We ran r2SCAN on r2SCAN+rVV10 geometries on an O atom (in C8H10O2Ru; bonded to C, and to Hf of the surface) of the adsorbed product of the step Ru(dmbd)(CO)3 → Ru(dmbd)(CO)2* + CO (dmbd = 2,3-dimethylbutadiene) on monoclinic HfO2(-111) hydroxylated to 2.3 bridged and 2.3 terminal OH groups/nm² (areal coverage of 0.76 per square nanometer) (remark: the product may have lower forms) and found that its ground-state q_Bader(O) is -1.24 e, its q_Bader(O) with the core hole (hole charge included) is -0.75 e and its number of electrons gained by the adsorbate on core-hole formation from Bader analysis, which overestimates the charge transfer is 0.15. We ran DFT (r2SCAN) on a Ga–Al defect pair (GaHf–AlHf) in HfZrO4 (Pc, #7) (polar orthorhombic phase, Hf and Zr in alternate (001) planes, charge -2, atom: O with 1 Al at 1.86 Å and 2 Zr at 2.01 to 2.16 Å, 1.9 Å from the defect) and found that its O Bader charge q (ground state) is -1.39 e and its shift in the QTAIM atomic charge of O from its value in the defect-free crystal is -0.04 e. We ran DFT (r2SCAN) on La on Zr's site next to Ta on Zr's site in monoclinic ZrO2 (P21/c) (charge 0) and found that its QTAIM charge of a single O atom 1.3 Å away from the defect centre is -1.26 e, its QTAIM charge of a single O atom 1.4 Å away from the defect centre is -1.24 e, its QTAIM charge of a single O atom 2.4 Å away from the defect centre is -1.26 e, its QTAIM charge of a single O atom 2.6 Å away from the defect centre is -1.35 e, its QTAIM charge of a single O atom 2.7 Å away from the defect centre is -1.29 e and its QTAIM charge of a single O atom 2.9 Å away from the defect centre is -1.34 e. We ran DFT (r2SCAN) on a Si–Si defect pair (SiY–SiY) in bixbyite Y2O3 (net charge +2, at the Y lattice position having 6 O atoms 2.25 to 2.33 Å away) and found that its avg. Bader charge (2 O sites, 1.5 Å from defect center) is -1.57 e, its avg. Bader charge (3 O sites, 2.5 Å from defect center) is -1.59 e, its QTAIM charge of a single O atom 2.6 Å away from the defect centre is -1.58 e, its QTAIM charge of a single Y atom 3.0 Å away from the defect centre is 2.22 e, its avg. Bader charge (2 Y sites, 3.1 Å from defect center) is 2.23 e and its QTAIM charge of a single Y atom 3.2 Å away from the defect centre is 2.22 e. We ran r2SCAN on r2SCAN+rVV10 geometries on an O atom (bonded to C and Al; accepting an H bond from O; one of 3 alike) of intact adsorbed Al(OiPr)3 on hydroxylated α-Al2O3(0001) surface with 15.3 bridging OH groups per nm² (areal coverage of 0.73 per square nanometer) and found that its ground-state q_Bader(O) is -1.39 e, its q_Bader(O) with the core hole (hole charge included) is -0.79 e, its number of electrons gained by the adsorbate on core-hole formation from Bader analysis, which overestimates the charge transfer is 0.11 and its peak-to-peak variation of the initial-state oxygen 1s shift among like atoms is 0.30 eV. We ran r2SCAN on r2SCAN+rVV10 geometries on a surface O atom (bonded to H and Si, and to Zr of the adsorbate; 0.1 Å above the adsorbate-free surface's top heavy atom) beside the adsorbed product of the step O-Zr(NMe2)3* + O → O-Zr(NMe2)2(NMeCH2)* + OH (earlier: Zr(NMe2)4 binds at O-H and loses NMe2 as HNMe2) on SiO2(101) (α-cristobalite, single SiOH: 4.9 nm⁻²) (areal coverage of 0.61 per square nanometer) (remark: the product may have lower forms) and found that its ground-state q_Bader(O) is -1.48 e and its q_Bader(O) with the core hole (hole charge included) is -0.90 e.